When tetragonal Tl3InS4 (I422) is calculated with r2SCAN, the D_calc is 6.717 g/cm^3, the mean nearest-neighbour (NN) spacing is 2.774 Å, the unit-cell parameter a is 7.851 Å, the length of lattice vector c is 6.869 Å, the mean Tl–neighbor distance (4 nearest neighbors) is 2.841 Å and the mean In–neighbor distance (4 nearest neighbors) is 3.375 Å.
When orthorhombic Sr2SbVO6 (Amm2) is calculated with PBEsol, the D_calc is 4.811 g/cm^3, the mean nearest-neighbour (NN) spacing is 1.991 Å, the unit-cell parameter a is 6.114 Å, the b-axis lattice constant is 3.713 Å, the length of lattice vector c is 13.50 Å and the mean Sr–neighbor distance (7 nearest neighbors) is 2.564 Å.
When Mn2Fe3Co3 (R-3m) is calculated with PBEsol, the D_calc is 8.600 g/cm^3, the mean nearest-neighbour (NN) spacing is 2.414 Å, the unit-cell parameter a is 7.933 Å, the length of lattice vector c is 4.827 Å, the mean Fe–neighbor distance (8 nearest neighbors) is 2.424 Å and the mean Co–neighbor distance (8 nearest neighbors) is 2.424 Å.
When monoclinic InGaSc2Al2N6 (Cm) is calculated with PBEsol, the D_calc is 4.528 g/cm^3, the mean nearest-neighbour (NN) spacing is 1.960 Å, the unit-cell parameter a is 12.12 Å, the b-axis lattice constant is 3.304 Å, the length of lattice vector c is 7.784 Å and the lattice angle β of the conventional cell is 104.0 °.
We ran r2SCAN on tetragonal ordered CsPbBr2.5Cl0.5 (I4/mmm) and found that its D_calc is 4.528 g/cm^3, its mean nearest-neighbour (NN) spacing is 3.164 Å, its unit-cell parameter a is 8.400 Å, its length of lattice vector c is 11.59 Å, its mean Br–neighbor distance (2 nearest neighbors) is 2.969 Å and its mean Cl–neighbor distance (2 nearest neighbors) is 2.833 Å.
We ran PBE on Be2Zn3SeSTe3 (Pm) and found that its D_calc is 4.942 g/cm^3, its mean nearest-neighbour (NN) spacing is 2.385 Å, its unit-cell parameter a is 7.039 Å, its b-axis lattice constant is 4.076 Å, its length of lattice vector c is 16.75 Å and its lattice angle β of the conventional cell is 98.00 °.
We ran PBEsol on AlGa3P3As (Cm) and found that its D_calc is 4.032 g/cm^3, its mean nearest-neighbour (NN) spacing is 2.366 Å, its unit-cell parameter a is 12.90 Å, its b-axis lattice constant is 3.889 Å, its length of lattice vector c is 6.737 Å and its lattice angle β of the conventional cell is 100.0 °.
When hexagonal Zr3Cu3AuPb2 (P-62m) is calculated with PBEsol, the D_calc is 10.71 g/cm^3, the mean nearest-neighbour (NN) spacing is 2.661 Å, the unit-cell parameter a is 6.677 Å, the length of lattice vector c is 4.321 Å, the mean Cu–neighbor distance (6 nearest neighbors) is 2.632 Å and the mean Au–neighbor distance (6 nearest neighbors) is 2.632 Å.
When triclinic In2ScGaAl4O12 (P1) is calculated with PBEsol, the D_calc is 4.773 g/cm^3, the mean nearest-neighbour (NN) spacing is 1.831 Å, the unit-cell parameter a is 6.227 Å, the b-axis lattice constant is 6.481 Å, the length of lattice vector c is 6.628 Å and the mean Ga–neighbor distance (6 nearest neighbors) is 2.033 Å.
We ran PBE on rhombohedral Cu3AgSO (R3m) and found that its D_calc is 5.582 g/cm^3, its mean nearest-neighbour (NN) spacing is 1.973 Å, its unit-cell parameter a is 5.919 Å, its length of lattice vector c is 10.19 Å, its mean Ag–neighbor distance (2 nearest neighbors) is 2.365 Å and its mean Cu–neighbor distance (2 nearest neighbors) is 1.997 Å.
When Ag6SbAsO8 (P23) is calculated with r2SCAN, the D_calc is 6.731 g/cm^3, the mean nearest-neighbour (NN) spacing is 2.009 Å, the unit-cell parameter a is 6.212 Å, the mean As–neighbor distance (4 nearest neighbors) is 1.715 Å and the mean Sb–neighbor distance (4 nearest neighbors) is 1.899 Å.
We ran PBEsol on orthorhombic ordered K0.5Na0.25Li0.25TaO3 (Amm2) and found that its D_calc is 6.799 g/cm^3, its mean nearest-neighbour (NN) spacing is 2.063 Å, its unit-cell parameter a is 7.917 Å, its b-axis lattice constant is 7.923 Å, its length of lattice vector c is 7.973 Å and its mean Li–neighbor distance (4 nearest neighbors) is 2.062 Å.
When monoclinic HfTa5N6 (C2/m) is calculated with PBE, the D_calc is 14.72 g/cm^3, the mean nearest-neighbour (NN) spacing is 2.191 Å, the unit-cell parameter a is 16.23 Å, the b-axis lattice constant is 3.105 Å, the length of lattice vector c is 5.514 Å and the lattice angle β of the conventional cell is 108.5 °.
We ran LDA on tetragonal PtIr2Au3 (P4mm) and found that its D_calc is 20.95 g/cm^3, its mean nearest-neighbour (NN) spacing is 2.715 Å, its unit-cell parameter a is 2.766 Å, its length of lattice vector c is 12.13 Å and its mean Ir–neighbor distance (12 nearest neighbors) is 2.729 Å.
When monoclinic HfSnGe4Si2O16 (Cm) is calculated with r2SCAN, the D_calc is 6.450 g/cm^3, the mean nearest-neighbour (NN) spacing is 1.862 Å, the unit-cell parameter a is 8.889 Å, the b-axis lattice constant is 5.819 Å, the length of lattice vector c is 9.963 Å and the lattice angle β of the conventional cell is 116.0 °.
We ran PBEsol on tetragonal CsScBr2Cl (P4/mmm) and found that its D_calc is 4.248 g/cm^3, its mean nearest-neighbour (NN) spacing is 2.824 Å, its unit-cell parameter a is 5.369 Å, its length of lattice vector c is 5.061 Å, its mean Br–neighbor distance (2 nearest neighbors) is 2.684 Å and its mean Cl–neighbor distance (2 nearest neighbors) is 2.530 Å.
We ran PBE+D3(BJ) on monoclinic NbSSe (Cm) and found that its D_calc is 5.641 g/cm^3, its mean nearest-neighbour (NN) spacing is 2.500 Å, its unit-cell parameter a is 24.96 Å, its b-axis lattice constant is 3.369 Å, its length of lattice vector c is 5.826 Å and its lattice angle β of the conventional cell is 101.4 °.
When cubic ordered AlSb0.25P0.75 (P-43m) is calculated with PBEsol, the D_calc is 2.983 g/cm^3, the mean nearest-neighbour (NN) spacing is 2.424 Å, the unit-cell parameter a is 5.642 Å, the mean P–neighbor distance (4 nearest neighbors) is 2.402 Å and the mean Sb–neighbor distance (4 nearest neighbors) is 2.575 Å.
When hexagonal ordered Na0.5Li0.5Ca3N (P-6m2) is calculated with PBEsol, the D_calc is 1.766 g/cm^3, the mean nearest-neighbour (NN) spacing is 2.636 Å, the unit-cell parameter a is 7.256 Å, the length of lattice vector c is 6.152 Å and the mean Ca–neighbor distance (2 nearest neighbors) is 2.386 Å.
When tetragonal Ni12Ge2AlSi (I4/mmm) is calculated with PBE, the D_calc is 8.344 g/cm^3, the mean nearest-neighbour (NN) spacing is 2.495 Å, the unit-cell parameter a is 5.031 Å, the length of lattice vector c is 14.23 Å, the mean Si–neighbor distance (12 nearest neighbors) is 2.495 Å and the mean Al–neighbor distance (12 nearest neighbors) is 2.511 Å.
When Ni3Ag (Pm-3m) is calculated with PBEsol, the D_calc is 9.888 g/cm^3, the mean nearest-neighbour (NN) spacing is 2.564 Å, the unit-cell parameter a is 3.626 Å, the mean Ni–neighbor distance (12 nearest neighbors) is 2.564 Å and the mean Ag–neighbor distance (12 nearest neighbors) is 2.564 Å.
We ran PBE on cubic ordered Zn0.75Cd0.25O (Pm-3m) and found that its D_calc is 6.878 g/cm^3, its mean nearest-neighbour (NN) spacing is 2.240 Å, its unit-cell parameter a is 4.480 Å, its mean Cd–neighbor distance (6 nearest neighbors) is 2.240 Å and its mean Zn–neighbor distance (6 nearest neighbors) is 2.240 Å.
When tetragonal TiWCu2 (P4mm) is calculated with PBE, the D_calc is 10.44 g/cm^3, the mean nearest-neighbour (NN) spacing is 2.625 Å, the mean Ti–neighbor distance (14 nearest neighbors) is 2.850 Å and the mean W–neighbor distance (14 nearest neighbors) is 2.845 Å.
We ran PBEsol on orthorhombic ordered In0.25Ga0.75P0.5Sb0.5 (Fmm2) and found that its D_calc is 5.143 g/cm^3, its mean nearest-neighbour (NN) spacing is 2.480 Å, its unit-cell parameter a is 8.269 Å, its b-axis lattice constant is 8.338 Å, its length of lattice vector c is 11.79 Å and its mean In–neighbor distance (4 nearest neighbors) is 2.666 Å.